Q: What does r²SCAN+rVV10 on rescaled rev-vdW-DF2 geometries give for one indium atom incorporated on the tungsten sublattice of tetragonal WSi2 at 5.1 Å below the silicon-terminated (112) face (remark: the same calculation in rev-vdW-DF2 missed its lab check on pure metals)?
A: The substitution energy (In taken from gaseous InH3 minus 3/2 H2, W returned to solid W) is 2.34 eV.

Task: estimate the r²SCAN result for a metal with a share of the trapped electrons at an O vacancy (charge 0) in a-In–Ga–Zn–O with cation ratio In:Ga:Zn = 2:1:2 (remark: such values missed their lab check; a learned potential made the glass; some sites may ionize in a larger cell).
Answer: size of the quadrupole coupling C_Q of ⁷¹Ga (highest of 11 sites where that is Ga) 34.6 MHz, scatter (1σ) of the size of the quadrupole coupling C_Q of ⁷¹Ga (over 11 sites where that is Ga) 6.4 MHz, size of the quadrupole coupling C_Q of ⁷¹Ga (mean over the 8 sites where it's bonded to 3 O) 17.5 MHz and size of the quadrupole coupling C_Q of ⁷¹Ga (mean over the 3 sites where it's bonded to 4 O) 22.9 MHz

Task: estimate the r²SCAN result for an In atom (bonded to 5 O at 2.02 to 2.24 Å) in a-In–Ga–Zn–O with cation ratio In:Ga:Zn = 1:4:1 (pristine, quenched model 1) (remark: such values missed their lab check, which had only other elements; a learned potential made the glass).
Answer: quadrupole coupling C_Q of ¹¹⁵In 144 MHz and field-gradient asymmetry η 0.81

Q: What does r²SCAN+rVV10//rev-vdW-DF2 give for W(CO)3 adsorbed on W(110) (remark: the same calculation in rev-vdW-DF2 missed its lab check)?
A: The formation energy (against W(s), CH4(g), H2O(g) and H2(g)) is 3.57 eV.

Q: What does ωB97X-D3(BJ) give for gas-phase ligand exchange between NbF5 and Al(C2H5)3 to form Nb(C2H5)F4 and Al(C2H5)2F?
A: The Nb-F distance (reacting bond in the first reactant) is 1.87 Å, the Nb-F Mayer bond order (reacting bond in the first reactant) is 0.93, the Hirshfeld charge on the Nb in the first reactant is 1.16 e, the Al-C distance (reacting bond in the second reactant) is 1.96 Å, the Al-C Mayer bond order (reacting bond in the second reactant) is 1.03 and the Hirshfeld charge on the Al in the second reactant is 0.57 e.

Q: What does PBE0-D3(BJ) on r²SCAN+rVV10 geometries give for the reaction Si-O + NH3 → Si-NH2 + H-O of one molecule with one Si-O bond in Si36O75H6 model of amorphous SiO2 with a 1:6 OH-to-Si ratio (breaking one 1.63 Å bond, chosen for its low saddle-point energy, between an attacked Si with 4 O ligands and a leaving O linking 2 Si at an angle of 138°) (remark: not checked against measurements; the glass is a bond-switching model)?
A: The energy of the molecule beside the bond before it reacts (relative to the free gas and the empty glass) is -0.54 eV.

Task: estimate the RPBE//rev-vdW-DF2 result for the elementary step CH3O* + * → CH3* + O* on TaSi2(10-12) with Si termination (remark: not checked against measurements; the surface itself rearranges).
Answer: reaction energy (each species adsorbed separately) -1.10 eV

Task: estimate the PBE0-D3(BJ)//ωB97X-D3(BJ) result for the gas-phase dissociative ionization e⁻ + SiMe2(NiPr2) → SiMe(NiPr2)⁺ + CH3 + 2 e⁻ (remark: not checked against measurements).
Answer: thermochemical threshold energy at 0 K 9.21 eV

Q: What does transition-state theory on ωB97M-V//r²SCAN+rVV10 give for the reaction Mo(CO)6 → Mo(CO)5* + CO at a full inhibitor layer of butanoic acid (bound by nPrCOOH + NH2* → C4H7O2* + NH3; 4.3 per nm²) on amorphous Si3N4 surface with 4.3 NH2 nm⁻² and 4.3 NH nm⁻² (supercell area 1.16 nm², p_gas = 10 Pa) (remark: not checked against measurements; its edge-sharing tetrahedra may be unusually reactive; one patch of a glass that a learned potential made; the slab has a lower form; with estimated vibrations)?
A: The log10 of the rate constant of the reaction from the adsorbed state in s⁻¹ (250 °C) is -9.9.

Q: What does GGA-PBEsol give for anatase TiO2 co-doped with 2 Al and 1 Mo on Ti sites per 16 formula units (stress-free P-4m2 cell, most stable atomic arrangement found, axes from the ideal anatase unit cell (a ≤ b)) (remark: not checked against measurements)?
A: The lattice constant a is 3.757 Å, the lattice constant b is 3.757 Å, the lattice constant c is 9.534 Å and the volume per formula unit is 33.64 Å³.

Task: estimate the CCSD(T)//PBE0-D3(BJ) result for the gas-phase reaction AlCl(OiPr)2 → AlCl(OiPr) + OiPr (remark: not checked against measurements).
Answer: bond dissociation enthalpy at 298 K 487.7 kJ/mol

Q: What does PBE0-D3(BJ) give for the gas-phase reaction BiH2Et → BiH + C2H6 (remark: not checked against measurements; spin-orbit coupling is treated only roughly)?
A: The reaction enthalpy at 298 K is -20.2 kJ/mol and the reaction entropy at 298 K and 1 bar is 118 J/(mol K).

Task: estimate the scalar-relativistic Hartree-Fock result for the germanium–lutetium neutral-atom pair in isolation (lowest state found, head-on (180° c.m. scattering), c.m. energies) (remark: not checked against measurements).
Answer: distance of closest approach (at 1 eV) 2.122 Å, distance of closest approach (at 3 eV) 1.983 Å, distance of closest approach (at 10 eV) 1.691 Å, distance of closest approach (at 30 eV) 1.416 Å, distance of closest approach (at 100 eV) 1.130 Å and distance of closest approach (at 300 eV) 0.886 Å

Q: What does r²SCAN+rVV10 give for an inhibitor layer of FC6H4NH2 (bound by FC6H4NH2 + OH* → C6H5NF* + H2O) on amorphous Al2O3 with 7.2 OH/nm² (surface cell area 1.11 nm²) (remark: this method missed its lab check on layers' densities and losses; one patch of a glass that a learned potential made; the slab has a lower form)?
A: The reaction energy per added molecule (from 0 to 0.9 per nm²) is 0.04 eV, the reaction energy per added molecule (from 0.9 to 1.8 per nm²) is 0.04 eV and the reaction energy per added molecule (from 1.8 to 2.7 per nm²) is 0.21 eV.

Q: What does r²SCAN give for an In atom (bonded to 5 O at 2.06 to 2.32 Å) in amorphous InGaZnO4 with a low mass density of 5.53 g cm⁻³ (pristine, quenched model 5) (remark: such values missed their lab check, which had only other elements; a learned potential made the glass)?
A: The quadrupole coupling C_Q of ¹¹⁵In is 235 MHz and the field-gradient asymmetry η is 0.88.

Q: What does PBEsol ΔSCF on r²SCAN geometries give for Se_O in monoclinic ZrO2 in #14 (charge 0, on the O site with 3 Zr at 2.05 to 2.16 Å, atom: O with 4 Zr at 2.08 to 2.28 Å, 4.4 Å from the defect) (remark: such values missed their lab check)?
A: The core-level O 1s binding-energy shift (relative to the same site in the perfect crystal) is 0.30 eV and the core-level O 1s binding-energy shift (relative to the mean over O's sites in the perfect crystal) is 0.52 eV.